Simulation summary

Crystal; Case; Functional; Remark; Result
amorphous Ga-Zn-O with Ga:Zn = 5:1; "Ga atom (bonded to 4 O; to 5 O without the defect; 3.95 Å from the defect) at an O vacancy (charge 0; the missing O was bonded to 2 Ga and 1 Zn; nearest metals Ga at 1.3 Å, Zn at 1.8 Å, Ga at 2.4 Å, Ga at 2.9 Å and Zn at 3.5 Å)"; LAK on r2SCAN geometries; "such values missed their lab check; a learned potential made the glass"; ⁷¹Ga quadrupolar coupling constant C_Q 37.0 MHz
amorphous In-Ga-Zn oxide (In:Ga:Zn = 1:3:6); Ga atom (bonded to 5 O at 1.79 to 2.27 Å), defect-free, quenched sample 5; DFT (r2SCAN); "such values missed their lab check; a learned potential made the glass; the sign means little, as η is near 1"; "⁷¹Ga quadrupolar coupling constant C_Q 27.8 MHz; electric field gradient asymmetry parameter 0.92"
amorphous Ga-Zn-O with Ga:Zn = 2:1; "Ga atom (bonded to 4 O; 3.07 Å from the defect) (the higher in coupling of 2 such) at an O vacancy (charge +2; the missing O was bonded to 2 Ga and 1 Zn; nearest metals Ga at 1.8 Å, Zn at 2.3 Å, Ga at 2.4 Å, Ga at 3.1 Å and Ga at 3.1 Å)"; LAK on r2SCAN geometries; "such values missed their lab check; a learned potential made the glass; the sign means little, as η is near 1"; ⁷¹Ga quadrupolar coupling constant C_Q 8.3 MHz
amorphous Ga-Zn-O with Ga:Zn = 1:1; "Ga atom (bonded to 4 O; 3.38 Å from the defect) at interstitial H (charge +1; as a hydroxyl; nearest metals Ga at 2.4 Å, Zn at 2.7 Å, Ga at 2.8 Å, Zn at 2.8 Å and Ga at 3.4 Å)"; HSE06 on r2SCAN geometries; "such values missed their lab check; a learned potential made the glass"; ⁷¹Ga quadrupolar coupling constant C_Q 22.1 MHz
amorphous oxide with a metal composition of In:Ga:Zn = 1:3:2; "Ga atom (bonded to 4 O; 3.91 Å from the defect) at interstitial H (charge -1; as H on metal; nearest metals Zn at 1.8 Å, In at 2.0 Å, Zn at 2.0 Å, Ga at 3.1 Å and Zn at 3.6 Å)"; HSE06 on r2SCAN geometries; "such values missed their lab check; a learned potential made the glass; usually not the lowest form at this charge; includes a lasting rearrangement of the glass"; ⁷¹Ga quadrupolar coupling constant C_Q 17.5 MHz
amorphous Ga2O3; "Ga atom (bonded to 5 O; to 6 O without the defect; 3.62 Å from the defect) at an O vacancy (charge +2; the missing O was bonded to 3 Ga; nearest metals Ga at 1.7 Å, Ga at 2.0 Å, Ga at 2.8 Å, Ga at 3.3 Å and Ga at 3.3 Å)"; DFT (r2SCAN); "such values missed their lab check; a learned potential made the glass; includes a lasting rearrangement of the glass"; "⁷¹Ga quadrupolar coupling constant C_Q -33.6 MHz; electric field gradient asymmetry parameter 0.14"
amorphous Ga-Zn-O with Ga:Zn = 1:5; Ga atom (bonded to 4 O at 1.83 to 1.86 Å) (the higher in coupling of 2 such), defect-free, quenched sample 4; DFT (r2SCAN); "such values missed their lab check; a learned potential made the glass"; "⁷¹Ga quadrupolar coupling constant C_Q -13.4 MHz; electric field gradient asymmetry parameter 0.82"
amorphous In-Ga oxide (In:Ga = 1:1); "Ga atom (bonded to 4 O; 2.95 Å from the defect) at an O vacancy holding two H (charge 0; as two H on metals; the missing O was bonded to 2 In and 1 Ga; nearest metals Ga at 1.7 Å, In at 2.2 Å, In at 2.2 Å, In at 3.6 Å and Ga at 3.7 Å)"; DFT (r2SCAN); "such values missed their lab check; a learned potential made the glass"; "⁷¹Ga quadrupolar coupling constant C_Q 19.8 MHz; electric field gradient asymmetry parameter 0.35"
amorphous oxide with a metal composition of In:Ga:Zn = 1:2:1; "Ga atom (bonded to 4 O; 1.93 Å from the defect) at an O vacancy (charge +2; the missing O was bonded to 1 In, 1 Ga and 1 Zn; nearest metals Ga at 1.9 Å, Zn at 2.1 Å, In at 3.0 Å, In at 3.1 Å and In at 3.4 Å)"; HSE06 on r2SCAN geometries; "such values missed their lab check; a learned potential made the glass; the structure isn't a minimum in HSE06; includes a lasting rearrangement of the glass"; ⁷¹Ga quadrupolar coupling constant C_Q -19.9 MHz
amorphous In-Ga-O with In:Ga = 1:5; Ga atom (bonded to 4 O at 1.81 to 1.90 Å), defect-free, quenched sample 4; HSE06 on r2SCAN geometries; "such values missed their lab check; a learned potential made the glass"; ⁷¹Ga quadrupolar coupling constant C_Q 17.4 MHz
amorphous oxide with a metal composition of In:Ga:Zn = 1:1:2; "Ga atom (bonded to 4 O; 3.24 Å from the defect) at an O vacancy holding one H (charge +1; as H on metal; the missing O was bonded to 1 Ga and 2 Zn; nearest metals Ga at 1.9 Å, Zn at 1.9 Å, Zn at 2.5 Å, Ga at 3.3 Å and Zn at 3.4 Å)"; HSE06 on r2SCAN geometries; "such values missed their lab check; a learned potential made the glass"; ⁷¹Ga quadrupolar coupling constant C_Q -5.0 MHz
amorphous In-Ga oxide (In:Ga = 2:1); "Ga atom (bonded to 5 O; 3.52 Å from the defect) at an O vacancy (charge +2; the missing O was bonded to 3 In and 1 Ga; nearest metals In at 2.3 Å, Ga at 2.4 Å, In at 2.5 Å, In at 3.2 Å and Ga at 3.5 Å)"; LAK on r2SCAN geometries; "such values missed their lab check; a learned potential made the glass"; ⁷¹Ga quadrupolar coupling constant C_Q 14.9 MHz